First-principles data

With r²SCAN+rVV10, we obtain for single Cs atom on freestanding graphene with an alternating N/O-substituted divacancy of 4 rim atoms (at its adsorption site) a Bader effective charge of Cs, positive for electron loss of 0.90 e, a Hirshfeld spin moment of Cs of 0.00 Bohr magnetons, a spin moment of the whole cell (N↑ − N↓) of 0.0 Bohr magnetons, a r_min(Cs–N) of 2.94 Å and a r_min(Cs–O) of 2.98 Å.